We ran r²SCAN on triclinic Al7ZrTi8N16 in P-1 and found that its formation energy is -1.58 eV per atom. We ran r²SCAN on orthorhombic Dy3Ni4Sn4 in Immm and found that its density is 9.27 g/cm³, its energy above competing phases is 46 meV/atom and its states at Fermi level is 0.66 per eV per atom.